Calculated properties

[optB88-vdW] Co (#225): bulk modulus B_0 = 210 GPa; vs experimental value: bulk modulus 187 GPa (fcc)
[DFT-PBE] Ta₂Co (#140), (101) surface, 9.7 Å film: γ_surf = 2.78 J/m²